Calculated properties

TASK gives O_i near the a-Al2O3/a-InGa3Zn2O8 interface (0.8 Å from interface 1 on the a-InGa3Zn2O8 side, q = +1: 1 O + 1 Zn neighbours, q = -2: 1 Al + 1 Ga + 1 Zn neighbours) (remark: one site in one model; a metastable level in HSE06; includes a wider rearrangement of the stack; the defect moves or rebonds away from this site; its depth differs with its charge; the same calculation in HSE06 missed its lab check) a transition level above valence band of amorphous InGa3Zn2O8 (0/-1) of 1.51 eV.